Task: estimate the DFT (HSE06) result for NbV2O6 (P1).
Answer: energy gap E_g of the HSE06 starting point for one-shot GW 2.42 eV

Task: estimate the DFT (HSE06) result for CoV2O4 (I41/amd) (start: HSE06).
Answer: energy gap E_g of the HSE06 starting point for one-shot GW 2.70 eV

Task: estimate the DFT (HSE06) result for GeVO3 (R-3) (start: HSE06).
Answer: energy gap E_g of the HSE06 starting point for one-shot GW 2.55 eV

Q: What does DFT (HSE06) give for CuCd3O4 (C2/m) (start: HSE06)?
A: The energy gap E_g of the HSE06 starting point for one-shot GW is 1.14 eV.